[GGA-PBE] Mn1 Se1 in No. 166, Ni replacing Mn (Ni_Mn), 1/14 substitution: M_tot per cell = 3 μ_B, largest local magnetic moment (spin contribution) = 4.143 μ_B
[r²SCAN] Ca1 F4 Sr1 in No. 123, neutral vacancy on the Sr sublattice (V_Sr), 48 atoms per supercell: M_tot per cell = 2 μ_B, largest local magnetic moment (spin contribution) = 0.202 μ_B
[GGA-PBE] As3 In4 P1 in No. 215, Si replacing P (Si_P), 1/4 substitution (remark: doubtful): M_tot per cell = 0.431 μ_B, largest local magnetic moment (spin contribution) = 0.027 μ_B
[GGA-PBE] zinc-blende GaN, neutral vacancy on the N sublattice (V_N), 32 atoms per supercell (remark: doubtful): M_tot per cell = 0.406 μ_B, largest local magnetic moment (spin contribution) = 0.010 μ_B
[GGA-PBEsol] Ge3 Si1 in No. 156, neutral vacancy on the Ge sublattice (V_Ge) (site 6 of 9), 48 atoms per supercell (remark: doubtful): M_tot per cell = 0.220 μ_B, largest local magnetic moment (spin contribution) = 0.039 μ_B
[GGA-PBE] As1 Be1 Li1 in No. 129, neutral H in an interstitial position (Hᵢ), 48 atoms per supercell (remark: doubtful): M_tot per cell = 0.327 μ_B, largest local magnetic moment (spin contribution) = 0.027 μ_B
[LDA] S1 Se1 Te1 Zn3 in No. 156, Sb replacing Se (Sb_Se), 1/4 substitution (remark: doubtful): M_tot per cell = 0.001 μ_B, largest local magnetic moment (spin contribution) = 0.000 μ_B
[GGA-PBEsol] Bi1 Na1 O6 Ti2 in No. 146, neutral vacancy on the Bi sublattice (V_Bi), 40 atoms per supercell: M_tot per cell = 1 μ_B, largest local magnetic moment (spin contribution) = 0.174 μ_B